Crystal, System, Method, E_vac − E_CBM [eV]
GeTe, "(100) slab, with a thickness of about 12 Å", rev-vdW-DF2, 3.82